First-principles data

Compound & Space group & System & Theory & Remark & Result \\
\hline
CdN6 & C2 & - & HISS+SOC & - & lowest zone-center optical phonon frequency (negative if imaginary) 57.71 cm^-1 \\
WC-type ZrSe & - & - & PET-OMAD-S (machine-learned potential) & without LO-TO splitting & highest phonon wavenumber at q = 0 (without LO–TO splitting) 240 cm^-1 \\
MgZnO2 & R3m & -3% uniaxial strain along [11-20] & DFT-PBEsol & - & mean atomic volume 11.7 Å³/atom \\
AgZnAlSe3 & P1 & - & DFT-r2SCAN & - & calculated band gap Eg 1.15 eV \\